Relaxed structures from a DFT study of an adlayer of NH3 on Al-terminated NiAl(100)

They can include metastable forms and reference structures, such as a clean host or a free molecule. Learned potentials proposed many of the starting structures, and made any amorphous part.

A slab (Al48H12N4Ni36), relaxed in rev-vdW-DF2 with the first 48 atoms held:
100
Lattice="10.3862 0 0 -3.9947 9.5872 0 0 0 25" pbc="T T F"
Al 1.997 0.4 6
Al 5.992 1.198 6
Al -0.399 1.997 6
Al 3.595 2.796 6
Al 7.59 3.595 6
Al 1.198 4.394 6
Al 5.193 5.193 6
Al -1.198 5.992 6
Al 2.796 6.791 6
Al 6.791 7.59 6
Al 0.399 8.389 6
Al 4.394 9.188 6
Ni 0 0 7.44
Ni 3.995 0.799 7.44
Ni 7.989 1.598 7.44
Ni 1.598 2.397 7.44
Ni 5.593 3.196 7.44
Ni -0.799 3.995 7.44
Ni 3.196 4.794 7.44
Ni 7.19 5.593 7.44
Ni 0.799 6.392 7.44
Ni 4.794 7.19 7.44
Ni -1.598 7.989 7.44
Ni 2.397 8.788 7.44
Al 1.997 0.4 8.881
Al 5.992 1.198 8.881
Al -0.399 1.997 8.881
Al 3.595 2.796 8.881
Al 7.59 3.595 8.881
Al 1.198 4.394 8.881
Al 5.193 5.193 8.881
Al -1.198 5.992 8.881
Al 2.796 6.791 8.881
Al 6.791 7.59 8.881
Al 0.399 8.389 8.881
Al 4.394 9.188 8.881
Ni 0 0 10.321
Ni 3.995 0.799 10.321
Ni 7.989 1.598 10.321
Ni 1.598 2.397 10.321
Ni 5.593 3.196 10.321
Ni -0.799 3.995 10.321
Ni 3.196 4.794 10.321
Ni 7.19 5.593 10.321
Ni 0.799 6.392 10.321
Ni 4.794 7.19 10.321
Ni -1.598 7.989 10.321
Ni 2.397 8.788 10.321
Al 1.974 0.365 11.75
Al 3.595 2.796 11.733
Al 5.216 5.228 11.75
Al 5.977 1.208 11.752
Al -0.412 1.995 11.768
Al 7.602 3.598 11.768
Al 1.214 4.384 11.752
Al -1.222 6.008 11.753
Al 2.794 6.803 11.768
Al 6.791 7.59 11.832
Al 0.402 8.377 11.768
Al 4.418 9.172 11.753
Ni 3.945 0.78 13.164
Ni 7.96 1.55 13.187
Ni 1.6 2.344 13.164
Ni 5.59 3.249 13.164
Ni -0.77 4.042 13.187
Ni 3.246 4.812 13.164
Ni 0.766 6.346 13.187
Ni 2.43 8.834 13.187
Ni 10.365 0.033 13.325
Ni 7.212 5.559 13.325
Ni 4.755 7.197 13.325
Ni -1.559 7.982 13.325
Al 3.595 2.796 14.517
Al 2 0.404 14.611
Al 5.894 1.264 14.608
Al -0.415 2.101 14.613
Al 7.605 3.492 14.613
Al 1.296 4.329 14.609
Al 5.19 5.189 14.611
Al -1.172 5.974 14.621
Al 2.695 6.765 14.613
Al 0.501 8.415 14.613
Al 4.367 9.206 14.622
Al 6.791 7.59 14.707
N 2.105 0.561 16.638
N 5.083 5.033 16.638
N -1.003 5.861 16.642
N 4.197 9.319 16.642
H 3.088 0.521 16.95
H 8.226 0.716 16.948
H -1.037 4.877 16.947
H 4.101 5.071 16.949
H -0.109 6.276 16.948
H 3.303 8.904 16.947
H 1.691 1.452 16.95
H 5.498 4.142 16.951
H 5.607 5.82 17.057
H -1.786 6.381 17.071
H 4.98 8.799 17.071
H -2.414 9.361 17.057

A slab (Al48H12N4Ni36), relaxed in rev-vdW-DF2 with the first 48 atoms held:
100
Lattice="10.3862 0 0 -3.9947 9.5872 0 0 0 25" pbc="T T F"
Al 1.997 0.4 6
Al 5.992 1.198 6
Al -0.399 1.997 6
Al 3.595 2.796 6
Al 7.59 3.595 6
Al 1.198 4.394 6
Al 5.193 5.193 6
Al -1.198 5.992 6
Al 2.796 6.791 6
Al 6.791 7.59 6
Al 0.399 8.389 6
Al 4.394 9.188 6
Ni 0 0 7.44
Ni 3.995 0.799 7.44
Ni 7.989 1.598 7.44
Ni 1.598 2.397 7.44
Ni 5.593 3.196 7.44
Ni -0.799 3.995 7.44
Ni 3.196 4.794 7.44
Ni 7.19 5.593 7.44
Ni 0.799 6.392 7.44
Ni 4.794 7.19 7.44
Ni -1.598 7.989 7.44
Ni 2.397 8.788 7.44
Al 1.997 0.4 8.881
Al 5.992 1.198 8.881
Al -0.399 1.997 8.881
Al 3.595 2.796 8.881
Al 7.59 3.595 8.881
Al 1.198 4.394 8.881
Al 5.193 5.193 8.881
Al -1.198 5.992 8.881
Al 2.796 6.791 8.881
Al 6.791 7.59 8.881
Al 0.399 8.389 8.881
Al 4.394 9.188 8.881
Ni 0 0 10.321
Ni 3.995 0.799 10.321
Ni 7.989 1.598 10.321
Ni 1.598 2.397 10.321
Ni 5.593 3.196 10.321
Ni -0.799 3.995 10.321
Ni 3.196 4.794 10.321
Ni 7.19 5.593 10.321
Ni 0.799 6.392 10.321
Ni 4.794 7.19 10.321
Ni -1.598 7.989 10.321
Ni 2.397 8.788 10.321
Al 3.595 2.796 11.734
Al 1.975 0.365 11.75
Al 5.977 1.208 11.752
Al -0.411 1.995 11.768
Al 7.601 3.598 11.767
Al 1.214 4.384 11.752
Al 5.215 5.227 11.75
Al -1.222 6.008 11.753
Al 2.794 6.803 11.768
Al 6.791 7.59 11.831
Al 0.402 8.377 11.768
Al 4.418 9.172 11.753
Ni 3.946 0.78 13.165
Ni 7.961 1.55 13.186
Ni 1.6 2.344 13.164
Ni 5.59 3.248 13.165
Ni -0.771 4.042 13.186
Ni 3.245 4.812 13.165
Ni 0.765 6.346 13.187
Ni 2.43 8.834 13.186
Ni 10.366 0.033 13.323
Ni 7.21 5.56 13.322
Ni 4.756 7.197 13.324
Ni -1.559 7.983 13.322
Al 3.595 2.796 14.518
Al 2 0.403 14.613
Al 5.896 1.263 14.608
Al -0.415 2.1 14.612
Al 7.606 3.493 14.611
Al 1.294 4.33 14.608
Al 5.19 5.189 14.613
Al -1.173 5.974 14.622
Al 2.695 6.766 14.612
Al 0.501 8.414 14.613
Al 4.369 9.206 14.621
Al 6.792 7.59 14.705
N 2.103 0.557 16.64
N 5.088 5.03 16.64
N -1.006 5.865 16.645
N 4.207 9.315 16.644
H 5.492 4.131 16.947
H -0.113 6.283 16.949
H 3.086 0.522 16.951
H 8.236 0.712 16.95
H 1.684 1.446 16.953
H -1.037 4.88 16.951
H 4.107 5.081 16.953
H 3.314 8.899 16.952
H 5.626 5.807 17.059
H -1.791 6.382 17.074
H 4.992 8.796 17.069
H -2.413 9.354 17.056

A slab (Al48H12N4Ni36), relaxed in rev-vdW-DF2 with the first 48 atoms held:
100
Lattice="10.3862 0 0 -3.9947 9.5872 0 0 0 25" pbc="T T F"
Al 1.997 0.4 6
Al 5.992 1.198 6
Al -0.399 1.997 6
Al 3.595 2.796 6
Al 7.59 3.595 6
Al 1.198 4.394 6
Al 5.193 5.193 6
Al -1.198 5.992 6
Al 2.796 6.791 6
Al 6.791 7.59 6
Al 0.399 8.389 6
Al 4.394 9.188 6
Ni 0 0 7.44
Ni 3.995 0.799 7.44
Ni 7.989 1.598 7.44
Ni 1.598 2.397 7.44
Ni 5.593 3.196 7.44
Ni -0.799 3.995 7.44
Ni 3.196 4.794 7.44
Ni 7.19 5.593 7.44
Ni 0.799 6.392 7.44
Ni 4.794 7.19 7.44
Ni -1.598 7.989 7.44
Ni 2.397 8.788 7.44
Al 1.997 0.4 8.881
Al 5.992 1.198 8.881
Al -0.399 1.997 8.881
Al 3.595 2.796 8.881
Al 7.59 3.595 8.881
Al 1.198 4.394 8.881
Al 5.193 5.193 8.881
Al -1.198 5.992 8.881
Al 2.796 6.791 8.881
Al 6.791 7.59 8.881
Al 0.399 8.389 8.881
Al 4.394 9.188 8.881
Ni 0 0 10.321
Ni 3.995 0.799 10.321
Ni 7.989 1.598 10.321
Ni 1.598 2.397 10.321
Ni 5.593 3.196 10.321
Ni -0.799 3.995 10.321
Ni 3.196 4.794 10.321
Ni 7.19 5.593 10.321
Ni 0.799 6.392 10.321
Ni 4.794 7.19 10.321
Ni -1.598 7.989 10.321
Ni 2.397 8.788 10.321
Al 2.015 0.388 11.748
Al 5.975 1.21 11.749
Al 5.21 5.181 11.749
Al -1.216 6.004 11.749
Al -0.417 2.009 11.757
Al 3.596 2.796 11.777
Al 7.589 3.596 11.777
Al 1.216 4.382 11.757
Al 2.779 6.803 11.757
Al 6.792 7.59 11.777
Al 0.399 8.389 11.777
Al 4.412 9.176 11.757
Ni 0.033 0.045 13.196
Ni 7.957 1.553 13.196
Ni 1.569 2.349 13.195
Ni -0.77 4.042 13.196
Ni 3.228 4.839 13.196
Ni 0.766 6.346 13.196
Ni 4.764 7.143 13.196
Ni 2.426 8.836 13.196
Ni 3.995 0.799 13.281
Ni 5.592 3.196 13.281
Ni 7.19 5.593 13.281
Ni -1.598 7.989 13.281
Al 1.995 0.401 14.612
Al 5.995 1.197 14.613
Al -0.475 2.048 14.616
Al 3.556 2.822 14.6
Al 7.629 3.57 14.6
Al 1.274 4.344 14.616
Al 5.19 5.195 14.613
Al -1.196 5.99 14.612
Al 2.721 6.841 14.616
Al 6.752 7.616 14.6
Al 0.438 8.363 14.6
Al 4.47 9.137 14.616
N 1.845 0.501 16.644
N 6.145 1.097 16.644
N 5.04 5.294 16.645
N -1.046 5.891 16.644
H 0.95 0.083 16.945
H 6.105 0.111 16.946
H 1.884 1.488 16.945
H 7.04 1.514 16.946
H -1.085 4.904 16.946
H 4.146 4.876 16.947
H -0.152 6.309 16.946
H 5.08 6.281 16.947
H 5.369 1.614 17.082
H 5.817 4.778 17.082
H -1.823 6.407 17.082
H -1.373 9.572 17.081

A slab (Al48H12N4Ni36), relaxed in rev-vdW-DF2 with the first 48 atoms held:
100
Lattice="10.3862 0 0 -3.9947 9.5872 0 0 0 25" pbc="T T F"
Al 1.997 0.4 6
Al 5.992 1.198 6
Al -0.399 1.997 6
Al 3.595 2.796 6
Al 7.59 3.595 6
Al 1.198 4.394 6
Al 5.193 5.193 6
Al -1.198 5.992 6
Al 2.796 6.791 6
Al 6.791 7.59 6
Al 0.399 8.389 6
Al 4.394 9.188 6
Ni 0 0 7.44
Ni 3.995 0.799 7.44
Ni 7.989 1.598 7.44
Ni 1.598 2.397 7.44
Ni 5.593 3.196 7.44
Ni -0.799 3.995 7.44
Ni 3.196 4.794 7.44
Ni 7.19 5.593 7.44
Ni 0.799 6.392 7.44
Ni 4.794 7.19 7.44
Ni -1.598 7.989 7.44
Ni 2.397 8.788 7.44
Al 1.997 0.4 8.881
Al 5.992 1.198 8.881
Al -0.399 1.997 8.881
Al 3.595 2.796 8.881
Al 7.59 3.595 8.881
Al 1.198 4.394 8.881
Al 5.193 5.193 8.881
Al -1.198 5.992 8.881
Al 2.796 6.791 8.881
Al 6.791 7.59 8.881
Al 0.399 8.389 8.881
Al 4.394 9.188 8.881
Ni 0 0 10.321
Ni 3.995 0.799 10.321
Ni 7.989 1.598 10.321
Ni 1.598 2.397 10.321
Ni 5.593 3.196 10.321
Ni -0.799 3.995 10.321
Ni 3.196 4.794 10.321
Ni 7.19 5.593 10.321
Ni 0.799 6.392 10.321
Ni 4.794 7.19 10.321
Ni -1.598 7.989 10.321
Ni 2.397 8.788 10.321
Al 3.595 2.796 11.733
Al 1.974 0.365 11.75
Al 5.977 1.208 11.752
Al -0.411 1.995 11.768
Al 7.602 3.598 11.768
Al 1.214 4.384 11.752
Al 5.216 5.227 11.75
Al -1.222 6.008 11.753
Al 2.794 6.803 11.768
Al 6.791 7.59 11.831
Al 0.402 8.377 11.768
Al 4.418 9.172 11.753
Ni 3.945 0.781 13.164
Ni 7.96 1.549 13.187
Ni 1.6 2.344 13.165
Ni 5.591 3.248 13.165
Ni -0.77 4.043 13.187
Ni 3.245 4.812 13.164
Ni 0.765 6.347 13.187
Ni 2.43 8.833 13.187
Ni 10.365 0.033 13.323
Ni 7.211 5.559 13.323
Ni 4.755 7.197 13.323
Ni -1.559 7.983 13.323
Al 3.595 2.796 14.517
Al 2 0.404 14.613
Al 5.895 1.262 14.608
Al -0.415 2.1 14.612
Al 7.606 3.492 14.612
Al 1.295 4.33 14.608
Al 5.19 5.189 14.613
Al -1.173 5.975 14.623
Al 2.695 6.765 14.612
Al 0.501 8.415 14.612
Al 4.368 9.205 14.623
Al 6.791 7.59 14.705
N 2.105 0.559 16.64
N 5.086 5.033 16.64
N -1.005 5.864 16.646
N 4.201 9.316 16.646
H -0.11 6.277 16.95
H 3.306 8.903 16.95
H 3.088 0.529 16.951
H 8.231 0.714 16.95
H 1.683 1.448 16.951
H 5.508 4.145 16.951
H -1.041 4.879 16.95
H 4.103 5.064 16.951
H 5.605 5.825 17.057
H -1.787 6.384 17.075
H 4.983 8.796 17.075
H -2.408 9.355 17.058

A slab (Al48H15N5Ni36), relaxed in rev-vdW-DF2 with the first 48 atoms held:
104
Lattice="10.3862 0 0 -3.9947 9.5872 0 0 0 25" pbc="T T F"
Al 1.997 0.4 6
Al 5.992 1.198 6
Al -0.399 1.997 6
Al 3.595 2.796 6
Al 7.59 3.595 6
Al 1.198 4.394 6
Al 5.193 5.193 6
Al -1.198 5.992 6
Al 2.796 6.791 6
Al 6.791 7.59 6
Al 0.399 8.389 6
Al 4.394 9.188 6
Ni 0 0 7.44
Ni 3.995 0.799 7.44
Ni 7.989 1.598 7.44
Ni 1.598 2.397 7.44
Ni 5.593 3.196 7.44
Ni -0.799 3.995 7.44
Ni 3.196 4.794 7.44
Ni 7.19 5.593 7.44
Ni 0.799 6.392 7.44
Ni 4.794 7.19 7.44
Ni -1.598 7.989 7.44
Ni 2.397 8.788 7.44
Al 1.997 0.4 8.881
Al 5.992 1.198 8.881
Al -0.399 1.997 8.881
Al 3.595 2.796 8.881
Al 7.59 3.595 8.881
Al 1.198 4.394 8.881
Al 5.193 5.193 8.881
Al -1.198 5.992 8.881
Al 2.796 6.791 8.881
Al 6.791 7.59 8.881
Al 0.399 8.389 8.881
Al 4.394 9.188 8.881
Ni 0 0 10.321
Ni 3.995 0.799 10.321
Ni 7.989 1.598 10.321
Ni 1.598 2.397 10.321
Ni 5.593 3.196 10.321
Ni -0.799 3.995 10.321
Ni 3.196 4.794 10.321
Ni 7.19 5.593 10.321
Ni 0.799 6.392 10.321
Ni 4.794 7.19 10.321
Ni -1.598 7.989 10.321
Ni 2.397 8.788 10.321
Al 6.003 1.191 11.741
Al -1.177 5.977 11.736
Al 6.775 7.601 11.74
Al 4.389 9.191 11.75
Al 2.011 0.4 11.761
Al -0.396 2.018 11.752
Al 3.576 2.809 11.752
Al 7.588 3.595 11.767
Al 1.206 4.388 11.805
Al 5.198 5.18 11.76
Al 2.779 6.78 11.752
Al 0.398 8.391 11.767
Ni 0.009 0.039 13.157
Ni 4.018 0.84 13.211
Ni 8.002 1.601 13.238
Ni 5.564 3.158 13.21
Ni 7.227 5.636 13.16
Ni 4.761 7.168 13.157
Ni -1.625 7.939 13.16
Ni 2.399 8.775 13.238
Ni 1.593 2.356 13.291
Ni -0.812 3.997 13.27
Ni 3.231 4.813 13.29
Ni 0.792 6.402 13.269
Al 2.021 0.293 14.611
Al 6.024 1.177 14.569
Al -0.412 1.986 14.612
Al 3.584 2.804 14.587
Al 7.536 3.622 14.594
Al 5.3 5.212 14.61
Al -1.217 6.005 14.595
Al 2.802 6.807 14.611
Al 6.725 7.634 14.595
Al 0.354 8.427 14.593
Al 4.443 9.155 14.555
Al 1.188 4.401 14.665
N 6.118 1.111 16.629
N -0.365 1.938 16.65
N 3.538 2.84 16.638
N -1.353 6.096 16.622
N 2.864 6.78 16.65
H 6.964 0.548 16.828
H 2.684 3.405 16.835
H -2.24 5.675 16.939
H -1.306 7.077 16.938
H 5.309 0.618 17.046
H -0.04 1.021 16.992
H 9.093 2.144 17.046
H 0.287 2.686 16.957
H -0.561 5.569 17.026
H 2.428 5.889 16.956
H 3.835 6.838 16.994
H 2.312 7.555 17.045
H 3.406 1.909 17.063
H 6.257 2.046 17.05
H 4.345 3.329 17.055

A slab (Al48H15N5Ni36), relaxed in rev-vdW-DF2 with the first 48 atoms held:
104
Lattice="10.3862 0 0 -3.9947 9.5872 0 0 0 25" pbc="T T F"
Al 1.997 0.4 6
Al 5.992 1.198 6
Al -0.399 1.997 6
Al 3.595 2.796 6
Al 7.59 3.595 6
Al 1.198 4.394 6
Al 5.193 5.193 6
Al -1.198 5.992 6
Al 2.796 6.791 6
Al 6.791 7.59 6
Al 0.399 8.389 6
Al 4.394 9.188 6
Ni 0 0 7.44
Ni 3.995 0.799 7.44
Ni 7.989 1.598 7.44
Ni 1.598 2.397 7.44
Ni 5.593 3.196 7.44
Ni -0.799 3.995 7.44
Ni 3.196 4.794 7.44
Ni 7.19 5.593 7.44
Ni 0.799 6.392 7.44
Ni 4.794 7.19 7.44
Ni -1.598 7.989 7.44
Ni 2.397 8.788 7.44
Al 1.997 0.4 8.881
Al 5.992 1.198 8.881
Al -0.399 1.997 8.881
Al 3.595 2.796 8.881
Al 7.59 3.595 8.881
Al 1.198 4.394 8.881
Al 5.193 5.193 8.881
Al -1.198 5.992 8.881
Al 2.796 6.791 8.881
Al 6.791 7.59 8.881
Al 0.399 8.389 8.881
Al 4.394 9.188 8.881
Ni 0 0 10.321
Ni 3.995 0.799 10.321
Ni 7.989 1.598 10.321
Ni 1.598 2.397 10.321
Ni 5.593 3.196 10.321
Ni -0.799 3.995 10.321
Ni 3.196 4.794 10.321
Ni 7.19 5.593 10.321
Ni 0.799 6.392 10.321
Ni 4.794 7.19 10.321
Ni -1.598 7.989 10.321
Ni 2.397 8.788 10.321
Al 5.98 1.206 11.742
Al 1.215 4.383 11.74
Al -1.22 6.007 11.736
Al 1.994 0.379 11.752
Al -0.414 1.997 11.76
Al 3.601 2.793 11.75
Al 7.591 3.593 11.767
Al 5.211 5.204 11.752
Al 2.791 6.804 11.76
Al 6.783 7.595 11.805
Al 0.401 8.389 11.767
Al 4.413 9.175 11.751
Ni 3.98 0.795 13.239
Ni 7.965 1.556 13.21
Ni 1.589 2.358 13.157
Ni 5.591 3.21 13.239
Ni -0.771 4.045 13.16
Ni 3.229 4.817 13.156
Ni 0.764 6.348 13.159
Ni 2.425 8.825 13.21
Ni 0.004 0.039 13.289
Ni 7.198 5.58 13.271
Ni 4.758 7.171 13.289
Ni -1.585 7.987 13.271
Al 2.007 0.412 14.612
Al 5.96 1.219 14.569
Al -0.423 2.103 14.61
Al 3.547 2.829 14.556
Al 7.636 3.555 14.595
Al 1.265 4.351 14.594
Al 5.186 5.179 14.611
Al -1.179 5.979 14.595
Al 2.69 6.772 14.612
Al 0.452 8.361 14.594
Al 4.405 9.18 14.586
Al 6.801 7.583 14.666
N 5.862 1.278 16.629
N 5.124 5.198 16.649
N -1.041 5.888 16.622
N 4.458 9.154 16.636
N 1.966 0.456 16.651
H 5.017 1.841 16.828
H 5.309 8.586 16.834
H -1.086 4.907 16.938
H -0.154 6.312 16.937
H 2.894 0.238 17.042
H 5.719 0.341 17.045
H 1.653 1.376 16.998
H 5.696 4.435 17.038
H 4.155 5.113 16.994
H 5.539 6.097 16.962
H -1.834 6.415 17.026
H -2.687 9.301 16.959
H 8.592 0.502 17.051
H 6.672 1.765 17.051
H 3.65 8.674 17.062

A slab (Al48H15N5Ni36), relaxed in rev-vdW-DF2 with the first 48 atoms held:
104
Lattice="10.3862 0 0 -3.9947 9.5872 0 0 0 25" pbc="T T F"
Al 1.997 0.4 6
Al 5.992 1.198 6
Al -0.399 1.997 6
Al 3.595 2.796 6
Al 7.59 3.595 6
Al 1.198 4.394 6
Al 5.193 5.193 6
Al -1.198 5.992 6
Al 2.796 6.791 6
Al 6.791 7.59 6
Al 0.399 8.389 6
Al 4.394 9.188 6
Ni 0 0 7.44
Ni 3.995 0.799 7.44
Ni 7.989 1.598 7.44
Ni 1.598 2.397 7.44
Ni 5.593 3.196 7.44
Ni -0.799 3.995 7.44
Ni 3.196 4.794 7.44
Ni 7.19 5.593 7.44
Ni 0.799 6.392 7.44
Ni 4.794 7.19 7.44
Ni -1.598 7.989 7.44
Ni 2.397 8.788 7.44
Al 1.997 0.4 8.881
Al 5.992 1.198 8.881
Al -0.399 1.997 8.881
Al 3.595 2.796 8.881
Al 7.59 3.595 8.881
Al 1.198 4.394 8.881
Al 5.193 5.193 8.881
Al -1.198 5.992 8.881
Al 2.796 6.791 8.881
Al 6.791 7.59 8.881
Al 0.399 8.389 8.881
Al 4.394 9.188 8.881
Ni 0 0 10.321
Ni 3.995 0.799 10.321
Ni 7.989 1.598 10.321
Ni 1.598 2.397 10.321
Ni 5.593 3.196 10.321
Ni -0.799 3.995 10.321
Ni 3.196 4.794 10.321
Ni 7.19 5.593 10.321
Ni 0.799 6.392 10.321
Ni 4.794 7.19 10.321
Ni -1.598 7.989 10.321
Ni 2.397 8.788 10.321
Al 1.983 0.403 11.733
Al 3.606 2.819 11.748
Al 7.571 3.567 11.739
Al -1.19 6.004 11.747
Al 2.805 6.779 11.733
Al 0.412 8.408 11.744
Al 4.41 9.207 11.748
Al 5.992 1.199 11.788
Al -0.401 1.987 11.779
Al 1.189 4.385 11.761
Al 5.184 5.188 11.779
Al 6.787 7.578 11.761
Ni 3.946 0.844 13.207
Ni 1.635 2.383 13.208
Ni -0.864 4.007 13.161
Ni 7.227 5.538 13.161
Ni 0.831 6.41 13.171
Ni 4.766 7.219 13.207
Ni -1.593 8.025 13.17
Ni 2.457 8.761 13.207
Ni 7.987 1.598 13.301
Ni 5.593 3.193 13.301
Ni 3.147 4.794 13.279
Ni -3.976 9.543 13.279
Al 0.422 8.423 14.533
Al 1.986 0.376 14.577
Al -0.347 2.037 14.61
Al 3.588 2.828 14.592
Al 7.593 3.6 14.608
Al 1.07 4.37 14.604
Al 5.209 5.257 14.61
Al -1.146 6.07 14.598
Al 2.779 6.772 14.577
Al 6.817 7.463 14.603
Al 4.426 9.194 14.591
Al 5.945 1.128 14.652
N 2.068 0.149 16.623
N 3.601 2.916 16.644
N 7.72 3.791 16.63
N 2.537 6.76 16.622
N 4.5 9.238 16.643
H 1.825 6.031 16.809
H -2.326 8.8 16.811
H 9.113 0.453 16.859
H 4.104 3.796 16.858
H 8.713 3.764 16.916
H 7.304 4.693 16.917
H 3.037 0.139 16.98
H 2.153 7.651 16.979
H 4.922 8.387 17.049
H 1.496 0.852 17.118
H 4.143 2.141 17.062
H 2.654 2.979 17.051
H 7.214 3.023 17.094
H 3.404 6.502 17.12
H 3.575 9.441 17.059

A slab (Al48H15N5Ni36), relaxed in rev-vdW-DF2 with the first 48 atoms held:
104
Lattice="10.3862 0 0 -3.9947 9.5872 0 0 0 25" pbc="T T F"
Al 1.997 0.4 6
Al 5.992 1.198 6
Al -0.399 1.997 6
Al 3.595 2.796 6
Al 7.59 3.595 6
Al 1.198 4.394 6
Al 5.193 5.193 6
Al -1.198 5.992 6
Al 2.796 6.791 6
Al 6.791 7.59 6
Al 0.399 8.389 6
Al 4.394 9.188 6
Ni 0 0 7.44
Ni 3.995 0.799 7.44
Ni 7.989 1.598 7.44
Ni 1.598 2.397 7.44
Ni 5.593 3.196 7.44
Ni -0.799 3.995 7.44
Ni 3.196 4.794 7.44
Ni 7.19 5.593 7.44
Ni 0.799 6.392 7.44
Ni 4.794 7.19 7.44
Ni -1.598 7.989 7.44
Ni 2.397 8.788 7.44
Al 1.997 0.4 8.881
Al 5.992 1.198 8.881
Al -0.399 1.997 8.881
Al 3.595 2.796 8.881
Al 7.59 3.595 8.881
Al 1.198 4.394 8.881
Al 5.193 5.193 8.881
Al -1.198 5.992 8.881
Al 2.796 6.791 8.881
Al 6.791 7.59 8.881
Al 0.399 8.389 8.881
Al 4.394 9.188 8.881
Ni 0 0 10.321
Ni 3.995 0.799 10.321
Ni 7.989 1.598 10.321
Ni 1.598 2.397 10.321
Ni 5.593 3.196 10.321
Ni -0.799 3.995 10.321
Ni 3.196 4.794 10.321
Ni 7.19 5.593 10.321
Ni 0.799 6.392 10.321
Ni 4.794 7.19 10.321
Ni -1.598 7.989 10.321
Ni 2.397 8.788 10.321
Al 1.973 0.366 11.735
Al 3.607 2.8 11.734
Al 5.209 5.223 11.747
Al -1.221 5.997 11.745
Al 0.404 8.375 11.747
Al 5.99 1.218 11.759
Al -0.415 1.993 11.785
Al 7.6 3.595 11.753
Al 1.202 4.373 11.752
Al 2.794 6.798 11.752
Al 6.786 7.589 11.813
Al 4.418 9.199 11.758
Ni 3.947 0.777 13.123
Ni 2.438 8.825 13.148
Ni 1.622 2.334 13.157
Ni 5.612 3.258 13.214
Ni -0.792 4.023 13.242
Ni 3.23 4.806 13.157
Ni 0.761 6.34 13.152
Ni 7.954 1.602 13.287
Ni 7.203 5.581 13.301
Ni 4.742 7.221 13.294
Ni -1.567 7.982 13.283
Ni 6.39 9.586 13.305
Al 3.611 2.783 14.525
Al 2.022 0.387 14.598
Al 5.868 1.205 14.612
Al -0.358 2.049 14.632
Al 7.593 3.583 14.58
Al 1.289 4.318 14.602
Al 5.156 5.229 14.59
Al -1.156 6.007 14.598
Al 2.669 6.78 14.578
Al 0.495 8.421 14.565
Al 4.365 9.216 14.624
Al 6.796 7.567 14.7
N 2.13 0.538 16.624
N 7.59 3.451 16.65
N 4.858 5.122 16.628
N -0.843 6.049 16.63
N 4.272 9.123 16.656
H 3.895 5.473 16.782
H -0.052 6.702 16.775
H 3.115 0.566 16.931
H 1.651 1.399 16.931
H 6.865 2.754 16.903
H 8.514 3.045 16.895
H 4.882 4.158 16.996
H -0.555 5.142 17.028
H 4.958 8.413 16.97
H 3.324 8.86 16.968
H -2.338 9.309 17.046
H 8.535 0.439 17.074
H 5.514 5.739 17.137
H -1.672 6.426 17.12
H 7.442 4.308 17.201

A slab (Al48H18N6Ni36), relaxed in rev-vdW-DF2 with the first 48 atoms held:
108
Lattice="10.3862 0 0 -3.9947 9.5872 0 0 0 25" pbc="T T F"
Al 1.997 0.4 6
Al 5.992 1.198 6
Al -0.399 1.997 6
Al 3.595 2.796 6
Al 7.59 3.595 6
Al 1.198 4.394 6
Al 5.193 5.193 6
Al -1.198 5.992 6
Al 2.796 6.791 6
Al 6.791 7.59 6
Al 0.399 8.389 6
Al 4.394 9.188 6
Ni 0 0 7.44
Ni 3.995 0.799 7.44
Ni 7.989 1.598 7.44
Ni 1.598 2.397 7.44
Ni 5.593 3.196 7.44
Ni -0.799 3.995 7.44
Ni 3.196 4.794 7.44
Ni 7.19 5.593 7.44
Ni 0.799 6.392 7.44
Ni 4.794 7.19 7.44
Ni -1.598 7.989 7.44
Ni 2.397 8.788 7.44
Al 1.997 0.4 8.881
Al 5.992 1.198 8.881
Al -0.399 1.997 8.881
Al 3.595 2.796 8.881
Al 7.59 3.595 8.881
Al 1.198 4.394 8.881
Al 5.193 5.193 8.881
Al -1.198 5.992 8.881
Al 2.796 6.791 8.881
Al 6.791 7.59 8.881
Al 0.399 8.389 8.881
Al 4.394 9.188 8.881
Ni 0 0 10.321
Ni 3.995 0.799 10.321
Ni 7.989 1.598 10.321
Ni 1.598 2.397 10.321
Ni 5.593 3.196 10.321
Ni -0.799 3.995 10.321
Ni 3.196 4.794 10.321
Ni 7.19 5.593 10.321
Ni 0.799 6.392 10.321
Ni 4.794 7.19 10.321
Ni -1.598 7.989 10.321
Ni 2.397 8.788 10.321
Al 5.979 1.207 11.728
Al 1.211 4.386 11.728
Al -1.218 6.005 11.734
Al 4.414 9.174 11.735
Al 1.999 0.402 11.754
Al -0.404 2 11.758
Al 3.595 2.796 11.768
Al 7.594 3.593 11.758
Al 5.192 5.191 11.754
Al 2.792 6.794 11.758
Al 6.791 7.59 11.778
Al 0.403 8.386 11.758
Ni 0.019 0.019 13.243
Ni 4 0.786 13.227
Ni 7.964 1.554 13.18
Ni 1.584 2.396 13.228
Ni 5.606 3.196 13.227
Ni -0.774 4.038 13.18
Ni 3.191 4.806 13.228
Ni 7.172 5.574 13.243
Ni 0.768 6.351 13.18
Ni 4.783 7.167 13.243
Ni -1.588 8.013 13.242
Ni 2.428 8.829 13.18
Al 2.017 0.427 14.614
Al 5.985 1.204 14.558
Al -0.455 2.037 14.589
Al 3.595 2.796 14.594
Al 7.646 3.556 14.589
Al 1.206 4.389 14.558
Al 5.175 5.165 14.614
Al -1.215 6.003 14.559
Al 2.738 6.827 14.589
Al 6.791 7.59 14.62
Al 0.457 8.353 14.589
Al 4.412 9.176 14.559
N 5.891 1.266 16.611
N 1.302 4.325 16.611
N -1.278 6.046 16.609
N 4.476 9.133 16.609
N 1.934 0.311 16.651
N 5.253 5.284 16.651
H 5.039 1.834 16.794
H 2.153 3.757 16.794
H -2.131 6.614 16.802
H 5.329 8.564 16.801
H 5.825 6.134 16.86
H -2.62 9.04 16.86
H 5.746 0.334 17.034
H 8.612 0.478 17.03
H 6.695 1.757 17.035
H 0.497 3.834 17.035
H -1.42 5.113 17.03
H 1.447 5.257 17.035
H -0.472 6.535 17.029
H 3.67 8.643 17.03
H 2.868 0.211 17.073
H 1.455 1.125 17.063
H 5.712 4.463 17.07
H 4.317 5.406 17.066
